Calculated properties

O in place of one Mo atom 3.1 Å below the Si-terminated tetragonal MoSi2(112) surface, O relaxes off the site
functional: rev-vdW-DF2
remark: this method missed its lab check on pure metals
substitution energy ΔE_sub (O reservoir: H2O gas minus H2, Mo reservoir: solid Mo): 2.86 eV
segregation energy E_seg with respect to the same type of site at a depth of 5.0 Å (negative if this site is favoured): -0.78 eV

W in place of one Si atom 0.6 Å below the Si-terminated C54-TiSi2(111) surface, axes a < b < c
functional: BEEF-vdW on rescaled rev-vdW-DF2 geometries
remark: the same calculation in rev-vdW-DF2 missed its lab check on pure metals; the clean surface is partly reconstructed
substitution energy of W for Si relative to bulk W and bulk Si: 2.71 eV
segregation energy E_seg with respect to the same type of site at a depth of 4.4 Å (negative if this site is favoured): 0.75 eV